DFT results

According to DFT (r2SCAN), B_Zr in zirconium dioxide (Pca21) has a dNN(B–O) at q = +3 of 1.37 Å, a B displacement from the ideal lattice site, charge state +3 of 1.21 Å, a dNN(B–O) at q = +2 of 1.44 Å, a B displacement from the ideal lattice site, charge state +2 of 1.11 Å, a dNN(B–O) at q = -1 of 1.37 Å and a B displacement from the ideal lattice site, charge state -1 of 1.25 Å.